PBEsol ΔSCF on r2SCAN geometries predicts that a Ti atom (bonded to 5 N at 2.00 to 2.13 Å and 1 F at 2.17 Å; bonded to the added F; 4.1 Å into the electrode from the electrode's other outer plane) at interstitial F (2.3 Å into the electrode from the electrode's outer plane) in a stack of sandwich of non-crystalline HfO2 between TiN(001) slabs (oxygen content raised by 5.2 atoms per nm²) (remark: atoms' shifts narrowly missed their lab check; one small model of the interface; the stack has a lower, rebuilt form; includes a wider rearrangement of the stack; atoms move off their sites; a lower structure may be missing) has a core-level Ti 2p binding-energy shift (relative to the same atom without the defect) of -0.09 eV, an initial-state part of the Ti 2p shift (relative to the same atom without the defect) of -0.07 eV and a final-state (screening) part of the Ti 2p shift (relative to the same atom without the defect) of -0.02 eV. HSE06 ΔSCF on r2SCAN geometries gives the C–Ti complex (C_{i}–Ti_{Si}) in 4H-carborundum (4H polytype, charge +2, on the Si site with 4 C at 1.88 to 1.89 Å and the C site with 4 Si at 1.89 Å, atom: Ti with 6 C at 1.98 to 2.80 Å and 3 Si at 2.62 to 2.64 Å, part of the defect) (remark: such values missed their lab check, which had only other elements) a core-level Ti 2p binding-energy shift (relative to Ti on Si's site at charge 0) of 0.69 eV.